At the DFT-HSE06 level, the point defect Gd_{Al} in cubic Al4Sb3As in P-43m (chemically ordered alloy) shows a nearest-neighbour Gd–As distance, charge state 0 of 2.78 Å and a Gd dopant offset from the lattice site at q = 0 of 0.24 Å.
According to DD-PBE0 on HSE06 geometries, a nearest-neighbor Mg_{C}–Sn_{C} pair in cubic diamond (C) (charge -1, spin 1/2, about C1 symmetry, nucleus: Sn with 6 C at 1.99 to 2.31 Å and 1 Mg at 2.30 Å, part of the defect, 3.47 Å from the atom with the most spin) has a Voronoi spin population of the atom of 0.005 electrons.
According to DD-PBE0 on HSE06 geometries, a nearest-neighbor Ge_{Si}–S_{Si} pair in Si-I (charge +1, spin 1/2, about C3v symmetry, nucleus: Si with 3 Si at 2.35 Å and 1 Ge at 2.36 Å, 2.36 Å from the atom with the most spin, mean of 3 alike) has a Voronoi spin population of the atom of 0.019 electrons.
According to r2SCAN+rVV10, RuCp2 on bare InAs(110) (molecular adsorbate, areal density 0.64 nm⁻²) (remark: this method missed its lab check) has an Ead (negative values indicate attraction to the surface) of -0.76 eV.
At the RPBE on r2SCAN geometries level, P on Ru's site in amorphous Ru80P20 (mean over sites) (remark: the same calculation in r2SCAN missed its lab check; a learned potential made the glass; some hops differ from the host atom's; sites were chosen for an easy hop of the host's atom) shows a relative activation energy for vacancy hopping vs Ru (barrier difference less binding) of -0.25 eV.
At the rev-vdW-DF2//r2SCAN+rVV10 level, MoF6 adsorbed on bare hexagonal La2O3(0001) (molecular adsorbate, areal density 0.83 nm⁻²) (remark: not checked against measurements; partly dissociated, with a bond stretched by over 18%; at best metastable, as a reacted form is lower in r2SCAN+rVV10; a bond of the surface opens) shows an Ead (negative values indicate attraction to the surface) of -2.49 eV.
According to r2SCAN+rVV10, a surface Co atom (bonded to 7 Si, and to I of the adsorbate; 0.5 Å below the adsorbate-free surface's top heavy atom; one of 3 alike) beside reacted SiI4 (split into I2Si (on Co and Si) and 2 × I (on Co and Si)) on clean CoSi2(111) surface with Si–Co–Si trilayer termination (at a coverage of 0.91/nm²) (remark: other products may be lower) has a d_min(Co–Si) of 2.25 Å, a largest bond length d(Co–Si) of 2.38 Å and a cobalt–iodine bond distance to the adsorbate of 2.67 Å.
At the ωB97X-D3(BJ) level, the formation of PtH(GeH3)Cl2(CO) from PtCl2(CO) and GeH4 by gas-phase oxidative addition (remark: a species has a lower, rearranged form; the bond is only partly broken in the product) shows a Hirshfeld charge on Pt in the product of 0.33 e.